Calculated properties

With r2SCAN+U, we obtain for CuFeF6 [P2_1/c, monoclinic] a largest local moment of 4.05 Bohr magnetons, a μ_0M_s of 0.00 T and a ferromagnetic stabilization energy relative to the lowest competing magnetic order of -104 meV per magnetic atom.